Calculated properties

Ca3Cu2O4Cl2 (I4/mmm, tetragonal); r2SCAN+D3(BJ)-ATM; density of states within about 0.4 eV of the Fermi energy: 0.138 states/eV per atom
Zr6CN5 (P-3m1, trigonal); DFT (PBEsol); density of states within about 0.4 eV of the Fermi energy: 0.309 states/eV per atom